First-principles data

magnesium copper sulfide MgCuS2 (P3m1); r2SCAN; volume: 20 Å3/atom
CeRhIn5 intermetallic (P4/mmm), Au_Rh center, 1 in 4; PBEsol; cell parameter a: 4.659 Å; lattice constant c: 7.431 Å; average nearest-neighbor distance at the 8-coordinate dopant site: 2.825 Å; volume change per atom: 1.271 %
barium bismuth iodide Ba4BiI5 (Immm); PBEsol; mh* (harmonic average over directions): 0.504 m0; modulus of rigidity (Hill average): 9.04 GPa; VRH-averaged elastic modulus E: 23.18 GPa; Poisson's ratio (Hill): 0.283; polycrystalline longitudinal elastic wave velocity vl: 2.465 km s⁻¹
NaLiCO3 (P-62m), N substituting for O (5-fold site), 1 in 18; PBEsol; substitution energy: 4.4 eV
FeCo3Ga2 intermetallic (P4/mmm), (101) facet, 5.4 Å film; r2SCAN; average nearest-neighbor distance: 2.391 Å; height difference between the highest and lowest nuclei in the film: 4.677 Å; shortest nearest-neighbor distance: 2.348 Å
ordered Ba0.5Ca1.5Ge(110) slab (Pmc2_1), 13.0 Å film; PBEsol; calculated direct band gap: 0.344 eV
YPtAg2 intermetallic (I4/mmm), (100) facet, 6.0 Å film; r2SCAN; electronic density of states near the Fermi level (within about 0.2 eV): 0.542 states/eV per atom
D019 Ti3In, Cd_Ti center, 1 in 18; r2SCAN+SOC; substitution energy: 0.5 eV